With SevenNet-l3i5+D3(BJ) (machine-learned potential), we obtain for La2ScAlO6 (#148) ((0001)-plane biaxial strain: -0.8%) an energy relative to the unstrained cell of 1.758 meV/atom and a mean in-plane stress, positive in tension of -2.943 GPa.

Calculations on AgCrS2 (#12) (+2.4% biaxial strain in (001), no Poisson relaxation) with MACE-MPA-0 (machine-learned potential) (remark: doubtful) yield an energy relative to the unstrained cell of 14.36 meV/atom and a mean in-plane stress, positive in tension of 4.265 GPa.